Computed values

formula & system & functional & remark & result \\
\hline
Si₂₇C₁₈O₄₅H₅₄ supercell representing low-k OSG (SiCOH) with 2 terminal methyls per 3 Si & reaction Si-O + HCl → Si-Cl + H-O of one molecule with one Si-O bond, at a typical Si–O–Si linkage of 139°, breaking bond 1.62 Å, target Si bonded to 4 O, leaving O to 2 Si & rev-vdW-DF2 on r2SCAN+rVV10 geometries & not checked against measurements; the glass is a bond-switching model & energy of the molecular precursor state relative to the gas-phase molecule plus the empty glass -0.37 eV \\
clean Si(111)-2×2 with adatoms & band of the scissor of BH2 bonded to Si (one mode per cell) at the reacting site after the step BH3(g) → BH2* + H* (at an adatom and the nearest rest atom (bare Si and bare Si)), 1.5 nm² cell & DFT (PBEsol) & not checked against measurements; the product may have lower forms; rough, from few k-points & in-plane IR intensity per cell (x + y) 45 km/mol \\